First-principles data

formula & space group & case & theory & result \\
\hline
ZrIrSi & Pnma & (101) surface, ending in ZrSi over Zr & r²SCAN & change in distance of the outermost Zr atoms from the slab midplane on relaxation -0.13 Å; change in distance of the outermost Si atoms from the slab midplane on relaxation 0.00 Å \\
In$_2$GeS$_4$ & C2/m & (110) slab, top layer half a layer of Ge, then S & r²SCAN & change in distance of the outermost Ge atoms from the slab midplane on relaxation -0.14 Å \\
Cu$_2$LuSi$_2$ & I4/mmm & (101) slab, top layer half a layer of Lu, then Cu & r²SCAN & change in distance of the outermost Lu atoms from the slab midplane on relaxation -0.34 Å \\
lanthanum monogermanide & Cmcm & (021) slab, top layer La, then Ge & r²SCAN & change in distance of the outermost La atoms from the slab midplane on relaxation -0.02 Å \\
ammonium tetrafluoroaluminate & P4$_2$/mbc & (102) slab, top layer half a layer of F, then HF$_2$, half a layer of F and 3 H & r2SCAN+rVV10 & change in distance of the outermost F atoms from the slab midplane on relaxation -0.61 Å \\
Sn$_2$PdRuNb$_2$ & I$\bar{4}$2d & (101) slab, top layer half a layer of NbSn, then Pd & r²SCAN & change in distance of the outermost Nb atoms from the slab midplane on relaxation -1.89 Å; change in distance of the outermost Sn atoms from the slab midplane on relaxation -0.25 Å \\
Al$_3$Ni$_2$La$_5$ & Cmcm & (100) slab, top layer La, then Al & r²SCAN & change in distance of the outermost La atoms from the slab midplane on relaxation -0.10 Å \\
SmCs$_3$P$_2$S$_8$ & P2$_1$/c & (101) slab, top layer Cs (out of CsS), then half a layer of S, S, S (out of CsS), S (out of CsS), 2 P (out of CsP$_2$S), CsS (out of CsP$_2$S), Cs (out of CsS), Sm, 2 S, Cs (out of CsS), 2 S, half a layer of S, S, S (out of CsS) and 2 S & r2SCAN+rVV10 & change in distance of the outermost Cs atoms from the slab midplane on relaxation -0.22 Å \\
Y$_4$CN & Imma & (101) slab, top layer half a layer of N, then 3 Y & r²SCAN & change in distance of the outermost N atoms from the slab midplane on relaxation -0.55 Å \\
Th3N4 & R-3m & (10-11) surface, ending in N over Th & r²SCAN & change in distance of the outermost N atoms from the slab midplane on relaxation -0.84 Å \\
sodium trithiophosphate & Cmc2$_1$ & (010) slab, top layer Na$_2$S, then NaS$_2$ & r²SCAN & change in distance of the outermost S atoms from the slab midplane on relaxation 0.02 Å; change in distance of the outermost Na atoms from the slab midplane on relaxation -0.18 Å \\
K$_2$Mn(SO$_4$)$_2$·2H$_2$O & P$\bar{1}$ & (103) slab, top layer O$_4$H, then OH & r2SCAN+U & change in distance of the outermost H atoms from the slab midplane on relaxation 0.58 Å \\
Y3Pd & Pnma & (001) surface, ending in Pd over Y & r²SCAN & change in distance of the outermost Pd atoms from the slab midplane on relaxation -0.51 Å \\
ScCsCl$_3$ & P6$_3$/mmc & (21$\bar{3}$0) slab, top layer half a layer of Cl, then Cl (out of CsCl), Cs (out of CsCl), half a layer of Cl and 2 Sc & r2SCAN+rVV10 & change in distance of the outermost Cl atoms from the slab midplane on relaxation -0.04 Å \\
gadolinium pyrosilicate & P$\bar{1}$ & (010) slab, top layer O (out of 3 O), then O, 2 O (out of 3 O) and Si & r²SCAN & change in distance of the outermost O atoms from the slab midplane on relaxation -0.70 Å \\
CoBr2 & P-3m1 & (10-11) surface, ending in Br over Co & r2SCAN+U+rVV10 & change in distance of the outermost Br atoms from the slab midplane on relaxation -0.01 Å \\
BaPtO3 & P63mc & (11-20) surface, ending in O over BaPtO & r²SCAN & change in distance of the outermost O atoms from the slab midplane on relaxation -0.15 Å \\
vanadyl trifluoride & P2$_1$/c & (001) slab, top layer F, then F & r2SCAN+rVV10 & change in distance of the outermost F atoms from the slab midplane on relaxation 0.00 Å \\
Cs$_3$NaPt$_2$(CN)$_8$·3H$_2$O & C2/c & (010) slab, top layer Cs (out of CsH$_2$), then Pt$_2$C$_8$N$_6$, 2 N, 2 H (out of CsH$_2$) and 4 H & r2SCAN+rVV10 & change in distance of the outermost Cs atoms from the slab midplane on relaxation -0.11 Å \\
Al$_2$SiO & I$\bar{4}$2d & (101) slab, top layer half a layer of Al, then O & r²SCAN & change in distance of the outermost Al atoms from the slab midplane on relaxation -0.42 Å \\
Y3In5 & Cmcm & (111) surface, ending in In over In and Y & r²SCAN & change in distance of the outermost In atoms from the slab midplane on relaxation -0.08 Å \\
Cs2PdI2Br4 & #139 & (100) surface, terminated by 2 Br over Cs2PdI2 & r2SCAN+rVV10 & change in distance of the outermost Br atoms from the slab midplane on relaxation -0.07 Å \\
Ga$_2$RuSc$_3$ & P4/mmm & (101) slab, top layer ScGa, then ScRu & r²SCAN & change in distance of the outermost Ga atoms from the slab midplane on relaxation -0.10 Å; change in distance of the outermost Sc atoms from the slab midplane on relaxation 0.07 Å \\
strontium peroxide & I4/mmm & (001) slab, top layer O, then Sr & r²SCAN & change in distance of the outermost O atoms from the slab midplane on relaxation 0.02 Å \\
Al$_9$Sr$_5$ & R$\bar{3}$m & (0001) slab, top layer half a layer of Sr, then Al & r²SCAN & change in distance of the outermost Sr atoms from the slab midplane on relaxation -0.63 Å \\
CoCa$_5$O$_6$ & C2/m & (10$\bar{1}$) slab, top layer CoCa5O6, then CoCa5O6 & r2SCAN+U & change in distance of the outermost O atoms from the slab midplane on relaxation -0.05 Å; change in distance of the outermost Ca atoms from the slab midplane on relaxation 0.01 Å; change in distance of the outermost Co atoms from the slab midplane on relaxation -0.24 Å \\
BaSnP$_2$O$_8$ & C2/m & (11$\bar{2}$) slab, top layer O, then O and 2 O & r²SCAN & change in distance of the outermost O atoms from the slab midplane on relaxation -0.20 Å \\
Sr$_2$Ge$_3$O$_8$ & C2/m & (31$\bar{1}$) slab, top layer O, then O and Ge & r²SCAN & change in distance of the outermost O atoms from the slab midplane on relaxation -0.04 Å \\
SnAg$_2$TeS$_2$ & Cmc2$_1$ & (010) slab, top layer 2 Ag, then 2 S & r2SCAN+rVV10 & change in distance of the outermost Ag atoms from the slab midplane on relaxation -0.91 Å \\
B1 strontium telluride & - & (110) slab, top layer SrTe, then SrTe & r2SCAN+rVV10 & change in distance of the outermost Sr atoms from the slab midplane on relaxation -0.20 Å; change in distance of the outermost Te atoms from the slab midplane on relaxation 0.06 Å \\
rhombohedral CuLaO$_3$ & - & (10$\bar{1}$4) slab, top layer O, then LaCuO & r²SCAN & change in distance of the outermost O atoms from the slab midplane on relaxation -0.23 Å \\
AuCd-type PtMo & - & (001) slab, top layer Pt, then Mo & r²SCAN & change in distance of the outermost Pt atoms from the slab midplane on relaxation -0.15 Å \\